- MgCdZnAs2 (P3m1): r2SCAN theoretical VBM–CBM gap 0.4 eV